Calculated properties

- hydroxylated anatase TiO2 (001) facet with 4.7 singly coordinated OH groups per nm², O atom (bonded to Mo, and to Ti of the surface) of intact adsorbed MoO2Cl2, coverage 0.78 × 10¹⁴ cm⁻²: r²SCAN+rVV10 (remark: the real surface's full reconstruction is left out) O–Mo bond length 1.75 Å, O(adsorbate)-Ti(surface) bond distance 2.19 Å, height h above the top non-H atom of the adsorbate-free slab 0.5 Å
- hydroxyl-terminated monoclinic HfO2 (-111) (terminal OH: 2.3 nm⁻², bridging OH: 2.3 nm⁻², H2O: 2.3 nm⁻²), O atom (bonded to Mo) of intact adsorbed MoO2Cl2, coverage 0.76 × 10¹⁴ cm⁻²: r²SCAN+rVV10 (remark: a bond of the surface opens) O–Mo bond length 1.68 Å, height h above the top non-H atom of the adsorbate-free slab 1.1 Å